alpha-cristobalite SiO2 (101) surface carrying 4.9 × 10¹⁴ single silanols/cm², band of the antisymmetric deformation of CH3 bonded to C (mixed with the scissor of CH2 bonded to C and N; 2 modes per cell) at the reacting site before the step O-Hf(NEtMe)(OH)2* + H2O → O-Hf(OH)3* + HNEtMe (earlier: Hf(NEtMe)4 binds at O-H and loses NEtMe as HNEtMe, then H2O replaces the grafted group's NEtMe with OH, releasing HNEtMe (twice)), cell covering 1.6 square nanometres; r2SCAN+rVV10 (remark: such values missed their lab check in r2SCAN+rVV10); harmonic frequency ω of the band's lowest-frequency mode 1481 1/cm; highest harmonic normal-mode frequency within the band 1493 1/cm